{"formula": "bare wurtzite ZnO(10-10)", "case": "ordered monolayer of the carboxylic acid C7HF5O2 (R-COOH → RCOO* + H*, R = pentafluorophenyl, H* on a surface anion), 2.98 molecules per nm², 1 per cell", "xc": "rev-vdW-DF2", "mean number of surface anchoring bonds [per molecule]": 2, "mean O_ads–Zn_surf bond length [Å]": 2.02}